Task: estimate the r²SCAN result for TaAl3 [I4/mmm] (tI8 D0₂₂, shear loading on (110) toward [1-10], all other stresses relaxed) (remark: this method missed its lab check; in r2SCAN an instability sets in before the peak).
Answer: ideal shear strength (first maximum of the true stress) 11.6 GPa and ratio of ideal shear strength to shear modulus 0.138

Task: estimate the RPBE result for an ordered substitutional alloy with P occupying 1/8 of the As sites in GaAs [F-43m] (cell formula Ga8As7P, SG F-43m, charge 0, shear plane (111), shear direction [11-2], other σ_ij = 0) (remark: not checked against measurements; earlier instabilities weren't tested).
Answer: ideal shear strength (first maximum of the true stress) 5.43 GPa, engineering shear strain γ at the ideal shear strength 31.5 % and Δτ_ideal/τ_ideal(pure host) 2.4 %

Q: What does RPBE give for Au [Fm-3m] (under (111)[1-10] shear, all other stress components relaxed) (remark: the same calculation in r2SCAN missed its lab check; so low a stress is rough, and there may be a later peak)?
A: The ideal shear strength (first maximum of the true stress) is 0.60 GPa.

Task: estimate the r²SCAN result for TaN [P-62m] (ε-phase structure, in shear on (01-10) along [0001], other stresses relaxed) (remark: this method missed its lab check; in r2SCAN an instability sets in before the peak).
Answer: ideal shear strength (first maximum of the true stress) 32.0 GPa and ratio of ideal shear strength to shear modulus 0.157